When GaAs3O9 (Cc) is calculated with r2SCAN meta-GGA, the NLO coefficient d_powder is 1.42 pm/V, the largest nonlinear optical coefficient d with fundamental and second harmonic polarised in the same direction is 2.04 pm/V and the nonlinear optical Miller delta δM is 0.147 pm/V.
We ran r2SCAN meta-GGA on CuLa3GeSe7 (P63) and found that its NLO coefficient d_powder is 14.6 pm/V, its largest nonlinear optical coefficient d with fundamental and second harmonic polarised in the same direction is 15.7 pm/V and its nonlinear optical Miller delta δM is 0.043 pm/V.